## Pt grown pseudomorphically on the clean (100) surface of cubic TaN
rev-vdW-DF2 results
remark: the same calculation in r2SCAN+rVV10 missed its lab check on wetting; depends on the slab's thickness, as the crystal is unstable; a layer relaxed to another structure in this method; includes a change of the substrate itself; a soft, vacancy-free slab, unlike the real crystal
differential formation energy per atom of monolayer 2 (reference: unstrained bulk metal): 0.49 eV